[HSE06+D3] orthorhombic K4Na2(O2)3 (No. 61): energy of formation = -1.15 eV/atom
[r2SCAN] tetragonal Rb2ScAl9C2Se12 (No. 115): volume = 22.6 Å³/atom
[r2SCAN] LaSCl (P4/nmm), (001) surface: surface energy = 0.44 J/m2
[r2SCAN] Heusler Ni2ZnGe: density = 8.99 g/cm³, cohesive energy = 3.86 eV/atom, states at Fermi level = 0.444 per eV per atom
[r2SCAN] monoclinic Ru2Ir3ZnAlSi3 (No. 12): net moment = 0.00 μB/atom
[r2SCAN] tetragonal MgGaAl2 (No. 123): density = 3.58 g/cm³, energy above competing phases = 85 meV/atom, cohesive energy = 2.94 eV/atom, states at Fermi level = 0.31 per eV per atom
[r²SCAN+rVV10] alpha-Bi5O7I: depth of the self-trapped electron's level = 1.07 eV, electron self-trapping energy = 0.28 eV
[r2SCAN] triclinic Sr2PbBi2Si3O12 (No. 2): energy of formation = -2.54 eV/atom